First-principles data

D019 Ti$_{3}$Sn, point defect Pt$_{Sn}$, 1/6 substitution | rMS-RPBEl (remark: doubtful: it includes the strain energy of another functional's geometry) | substitutional energy -0.3 eV
Ru$_{5}$Pt [P$\bar{6}$m2, no. 187], (11$\bar{2}$0)-oriented surface, 5.4 Å thick film | PBEsol | DOS within ~0.2 eV of E$_{F}$ 1.445 states/eV per atom
VCrPd$_{14}$ [P4/mmm, no. 123], neutral point defect v$_{Pd}$ (site 4 of 5), 32-atom host supercell | TASK | DOS within ~0.4 eV of E$_{F}$ 1.055 states/eV per atom | degree of spin polarisation around E$_{F}$ 38.91 % | largest atomic spin magnetic moment 3.662 μ_B
In$_{3}$Al$_{2}$As$_{3}$Sb$_{2}$ [Imm2, no. 44] | r2SCAN | mean atomic volume 29 Å^3/atom
TaCrP [P31m, no. 157] | r2SCAN+rVV10 (remark: doubtful: the cells may be in different spin or electronic states, so their differences needn't come from the stated change) | largest atomic spin magnetic moment 0.000 μ_B
2H-NbS2 [P63/mmc], V substituting for Nb, 1 in 8 | rVV10 (remark: doubtful) | net spin magnetisation per cell 2.278 μ_B
K3Ba6Bi2SbO3 [C2/m] | LDA (remark: doubtful: it includes the strain energy of another functional's geometry) | mixing energy relative to KBa$_{2}$BiO and KBa$_{2}$SbO in the P4/mmm structure -0.003 meV atom⁻¹
Rh$_{2}$PtAl [I$\bar{4}$m2, no. 119], point defect Ge$_{Al}$, 1/8 substitution | r2SCAN+rVV10 | substitutional energy 1.3 eV
In$_{3}$P$_{2}$As [Cc, no. 9] | r2SCAN | unit-cell parameter a 7.313 Å | cell length b 12.67 Å | length of lattice vector c 7.311 Å | crystal density 5.006 g/cm³ | ⟨d$_{NN}$⟩ 2.570 Å | lattice angle β of the conventional cell 109.4 °
Ti$_{4}$SiCN [Cmc2$_{1}$, no. 36] | r2SCAN | mean nearest-neighbour (NN) distance of carbon for a coordination number of 6 2.134 Å
Rh$_{2}$Co$_{3}$ [I4/mmm, no. 139] | PBEsol+DMFT | highest long-lived on-site d-electron moment in the paramagnetic (PM) phase 0.946 μ_B | maximum equal-time d-shell moment 1.671 μ_B | quasiparticle mass enhancement 2.288
CsMg4PAs2 [P4/mmm], neutral Cs interstitial, 32-atom cell, from the pure elements | HSE06 (remark: doubtful: it includes the strain energy of another functional's geometry) | defect formation energy 3.7 eV